Calculated properties

[r2SCAN+rVV10] tetragonal CuPtS2 (P42/mmc, #131): net magnetization = 0.0 μ_B/atom
[DFT-r2SCAN] Cu9Ge (C2): E_f = 0.0 eV/atom
[r2SCAN+U] rhombohedral Al2VO4 (R-3m, #166): average volume per atom = 11 Å3/atom
[r2SCAN, at 300 K with vibrations] 4H-AlN: r2SCAN volume at 300 K including vibrational effects = 10.52 Å3/atom
[r2SCAN+U] trigonal Ca11Fe2O14 (P-3m1, #164): D_calc = 3.55 g cm⁻³, signed distance to the hull of all other phases (positive above) = 24 meV per atom
[r2SCAN+U] cubic CuFe3O6 (Ia-3, #206): energy gain of noncollinear order over the lowest collinear state = 0.0 meV per magnetic atom, frozen-geometry noncollinear (NCL) energy gain = 0.0 meV per magnetic atom, stabilisation energy of non-coplanar magnetic order with respect to the lowest-energy planar or collinear order = 0.0 meV per magnetic atom, energy gain ΔE of the lowest spin order identified, collinear or noncollinear, vs. the candidate's own order = 2.1 meV per magnetic atom, net magnetisation per magnetic atom with non-collinear spins allowed = 0.00 Bohr magnetons, magnetisation with non-collinear order allowed = 0.00 T
[HSE06 fit to orders] orthorhombic CuO (Pbcm, #57), transition: Néel: mean-field Néel temperature T_N from HSE06 energy mapping = 237 K, Weiss temperature θ from exchange constants fitted to HSE06 spin-configuration energies = -101 K
[DFT-HSE06] orthorhombic KTlBr4 (Pnna, #52): net magnetization = 0.0 μ_B/atom